DFT results

Crystal, Space group, System, Functional, Remark, Result, experiment
Mg7Sn, P-6m2, -, LDA, doubtful, density of states within about 0.2 eV of the Fermi level 0.444 states/eV per atom, -
Pt3Si, C2/m, +1.5% biaxial strain in the (001) plane, GGA-PBEsol, -, volume 15 Å³/atom, -
AgCuHgGeTe4, C2, C2 site ordering, HSE06, doubtful: it includes the strain energy of another functional's geometry, energy relative to the I-4 order 93.70 meV/atom, -
CsLaSeTe, R3m, fixed CsLaSTe cell, HSE06, -, computed smallest direct gap 2.740 eV, -
Sc2Ir11AuIn2, I4/mmm, -, GGA-PBEsol, -, energy of formation -0.2 eV/atom, -
CoNiPd2, P-6m2, -, EAM (force field), without LO-TO splitting, top optical phonon 256 cm-1, -
ZrTiIr6, Fm-3m, -, TM, -, computed band gap 0.0 eV, -
Cu2CoCrO4, P-3m1, spins up-up-down, AK13, -, largest spin moment on one atom 2.946 μB, -
W2Ru5Pt, Amm2, -, GGA-PBEsol, -, density of states within about 0.2 eV of the Fermi level 0.657 states/eV per atom; shear modulus (Hill average) 196.4 GPa; Young's modulus (Hill average) 494.1 GPa; Poisson's ratio (Hill average) 0.258; longitudinal speed of sound in a polycrystal 6.168 km/s; transverse speed of sound in a polycrystal 3.522 km/s, -
Ga2O3, Pnma, -, HSE06, -, computed smallest direct gap 3.578 eV, "Ga2O3 (β, C2/m): smallest direct gap 4.9 eV (ARPES)"
Cs5AuO2Te, P4/mmm, -1.5% [001] uniaxial strain, r²SCAN, -, "median energy of the optical transitions 6.080 eV; energy relative to the unstrained cell 1.123 meV/atom; uniaxial stress, positive in tension -0.599 GPa", -
alpha-AlF3, R-3c, -, mBJ, doubtful, hole mass (harmonic mean over directions) 4.251 m_e, -